| Crystal | Symmetry | Case | Theory | Remark | 600 K Seebeck coefficient when doped to 1e+18 carriers per cubic centimeter [uV/K] | 600 K Seebeck coefficient when doped to 1e+19 carriers per cubic centimeter [uV/K] | 600 K Seebeck coefficient when doped to 1e+20 carriers per cubic centimeter [uV/K] |
|---|---|---|---|---|---|---|---|
| In2CuAgS4 | I-4, #82 | n-type conduction | r2SCAN + spin-orbit coupling | The undoped crystal's own electrons and holes change the coefficient by 10 μV/K or more up to 10¹⁸ per cm³ at 600 K and up to 10¹⁹ at 900 K, and the second set's often at heavier doping and lower temperature too. Those values hang on the gap, and on giving electrons and holes the same relaxation time. r2SCAN usually makes a gap too narrow. HSE06 gives these bands a gap of 1.26 eV | -286 | -137 | -50 |